Al, -1% axial strain in the [111] direction by GGA-PBE -> density of states within about 0.2 eV of the Fermi level 0.392 states/eV per atom, mean Fermi velocity 15.00 10⁵ m/s, energy relative to the unstrained cell 0.355 meV/atom, uniaxial stress, positive in tension -0.956 GPa
Zr3CN (space group R3c, No. 161), ε_biax = +3% in the (0001) plane by r²SCAN -> density of states within about 0.2 eV of the Fermi level 0.755 states/eV per atom
Mn2PtPdNi4 (space group Pmmm, No. 47) by r²SCAN -> density of states within about 0.2 eV of the Fermi level 0.503 states/eV per atom, spin polarisation near the Fermi level -22.18 %, largest spin moment on one atom 3.750 μB
Zn3Bi2 (space group Pn-3m, No. 224), at the lattice parameters of Zn3Sb2 by r²SCAN -> density of states within about 0.2 eV of the Fermi level 0.179 states/eV per atom
Hf2N (space group P42/mnm) by revPBE -> density of states within about 0.2 eV of the Fermi level 0.423 states/eV per atom
HfZrNbN3 (space group Imm2, No. 44) by rev-vdW-DF2 -> density of states within about 0.2 eV of the Fermi level 0.306 states/eV per atom
MoCo2 (space group Fd-3m, No. 227) by r2SCAN+rVV10 -> density of states within about 0.2 eV of the Fermi level 0.964 states/eV per atom, spin polarisation near the Fermi level -11.03 %, largest spin moment on one atom 1.734 μB
MgPb (space group P4/mmm, No. 123), ε_biax = +2.4% in the (001) plane by PBE+D3(BJ) -> density of states within about 0.2 eV of the Fermi level 0.445 states/eV per atom, mean Fermi velocity 12.45 10⁵ m/s, mean in-plane stress, positive in tension -0.188 GPa
Co4Pd3Ni (space group Amm2, No. 38), ε_biax = -3% in the (001) plane by LAK -> density of states within about 0.2 eV of the Fermi level 0.710 states/eV per atom, spin polarisation near the Fermi level -67.96 %, largest spin moment on one atom 2.063 μB
CdAl (space group R-3m) by GGA-PBEsol -> density of states within about 0.2 eV of the Fermi level 0.326 states/eV per atom
Ti3CN2 (space group P-3m1, No. 164) by r²SCAN -> density of states within about 0.2 eV of the Fermi level 0.378 states/eV per atom
PtPdGe2 (space group Pmc21, No. 26), +3% axial strain in the [001] direction by GGA-PBEsol -> density of states within about 0.2 eV of the Fermi level 0.269 states/eV per atom, energy relative to the unstrained cell 4.842 meV/atom, uniaxial stress, positive in tension 3.313 GPa
HfSi3C2Ge2 (space group P3m1, No. 156) by rVV10 -> density of states within about 0.2 eV of the Fermi level 0.321 states/eV per atom
PbRuP2 (space group R3m, No. 160), P = 4 GPa by GGA-PBEsol -> density of states within about 0.2 eV of the Fermi level 0.618 states/eV per atom, mean Fermi velocity 4.722 10⁵ m/s
B2 VMn, applied [001]–[110] shear of +1.8% by TPSS (remark: doubtful) -> density of states within about 0.2 eV of the Fermi level 0.316 states/eV per atom
TaVS5 (space group Pm, No. 6), P = 1.5 GPa by GGA-PBE -> density of states within about 0.2 eV of the Fermi level 0.437 states/eV per atom
Ga3N2As (space group P3m1) by MS2 -> density of states within about 0.2 eV of the Fermi level 0.101 states/eV per atom
Mo (space group Fm-3m, No. 225) by TPSS -> density of states within about 0.2 eV of the Fermi level 1.242 states/eV per atom, mean Fermi velocity 5.459 10⁵ m/s
Sn2PbSi (space group P3m1, No. 156), at the lattice parameters of Sn2GeSi by PW91+SOC -> density of states within about 0.2 eV of the Fermi level 0.227 states/eV per atom, mean Fermi velocity 4.161 10⁵ m/s
BaMgPCl (space group P4/nmm, No. 129) by DFT-LDA -> density of states within about 0.2 eV of the Fermi level 0.154 states/eV per atom
TiHfCN (space group R3m, No. 160) by r2SCAN+rVV10 -> density of states within about 0.2 eV of the Fermi level 0.279 states/eV per atom, mean Fermi velocity 7.063 10⁵ m/s
B2 ScRu by GGA-PBEsol -> density of states within about 0.2 eV of the Fermi level 0.922 states/eV per atom, mean Fermi velocity 5.160 10⁵ m/s
InGa2AsSb2 (space group P3m1, No. 156), applied [0001]–[1-100] shear of +1.5% by LAK -> density of states within about 0.2 eV of the Fermi level 0.044 states/eV per atom
PtCoSi2 (space group Pmn21, No. 31) by AM05 -> density of states within about 0.2 eV of the Fermi level 0.232 states/eV per atom
TiCr3Al2C2 (space group P3m1), +1.2% uniaxial strain along [11-20] by DFT-LDA -> density of states within about 0.2 eV of the Fermi level 0.598 states/eV per atom
TaWS4 (space group P-6m2, No. 187), ε_biax = +1.5% in the (0001) plane by DFT-LDA -> density of states within about 0.2 eV of the Fermi level 0.419 states/eV per atom
CsLaTi2S6 (space group P-6m2, No. 187) by DFT-LDA -> density of states within about 0.2 eV of the Fermi level 0.293 states/eV per atom
MnFe2Ni5 (space group C222, No. 21) by GGA-PBEsol -> density of states within about 0.2 eV of the Fermi level 0.944 states/eV per atom, spin polarisation near the Fermi level -37.76 %, largest spin moment on one atom 2.905 μB
MnFeCo3Ni3 (space group P4mm, No. 99), +1% axial strain in the [110] direction by GGA-PBEsol -> density of states within about 0.2 eV of the Fermi level 1.192 states/eV per atom, spin polarisation near the Fermi level -3.43 %, largest spin moment on one atom 2.645 μB, energy relative to the unstrained cell 0.820 meV/atom, uniaxial stress, positive in tension 2.764 GPa
ordered Hf0.5Zr0.5SeTe (space group P-3m1, No. 164), ε_biax = +1.5% in the (0001) plane by rev-vdW-DF2 -> density of states within about 0.2 eV of the Fermi level 0.258 states/eV per atom, energy relative to the unstrained cell 4.299 meV/atom, mean in-plane stress, positive in tension 1.551 GPa
Mo2PtNi (space group Pmmm) by LDA (VWN) -> density of states within about 0.2 eV of the Fermi level 0.817 states/eV per atom, mean Fermi velocity 3.569 10⁵ m/s
PtSSe (space group C2/m, No. 12) by PBE+D3(BJ) (remark: doubtful) -> density of states within about 0.2 eV of the Fermi level 0.137 states/eV per atom